| formula | symmetry | method | result |
|---|---|---|---|
| ordered In0.5Ga0.5As | #122 | DFT-r2SCAN | calculated density 5.45 g/cm^3; energy relative to competing phases 9 meV per atom; E_coh 3.16 eV atom⁻¹ |
| Ta2HgPS2 | #187 | DFT-r2SCAN | calculated density 9.07 g/cm^3; E_coh 5.21 eV atom⁻¹; D(E_F) 0.356 per eV per atom |